First-principles data

CrTiHf2N4 (#164), 1 + 1 superlattice
functional: PBE
formation energy per atom: -1.15 eV atom⁻¹

TiHfSiGe (#47), 1 + 1 superlattice
functional: r²SCAN+rVV10
volume: 16.7 Å3/atom

ordered GaTe0.5Se0.5, atomically thin sheet, two layers, turned 180°, Se over a hollow
functional: LDA
remark: doubtful
ionization potential (IP): 5.02 eV

gallium phosphide
functional: PBE
electron effective mass m*: 0.32 m_0
experiment: electron mass = 0.35 m_e (zincblende)

copper(I) iodide, atomically thin sheet, two layers, turned 180°, I over a hollow
functional: revPBE+D3(BJ)
adhesion energy between the two layers: 0.482 J/m2

Ni2CoFeB4 (#25), 2 + 2 superlattice
functional: LDA
formation energy per atom: -0.42 eV atom⁻¹

CoFeB2 (#38)
functional: WC
magnetization M: 0.16 Bohr magnetons per atom

TiZrSiGe (#4), 2 + 2 superlattice
functional: AM05
electronic density of states near the Fermi level (within about 0.4 eV): 0.392 states/eV per atom

WSe2, sheet, two layers, turned 180°, Se over a hollow
functional: LDA
computed VBM–CBM gap: 1.43 eV

MgSrCa2Si2 (#26), 1 + 1 superlattice
functional: PET-OMat-S+D3(BJ) (machine-learned potential)
formation energy per atom: -0.41 eV atom⁻¹

TiHfSi2O8 (#65), 2 + 2 superlattice
functional: AM05
orientationally averaged effective hole mass (harmonic average): 1.857 m_0

MgSiS3, atomically thin sheet, two layers, parallel, S over S
functional: LDA
remark: doubtful
WF: 5.19 eV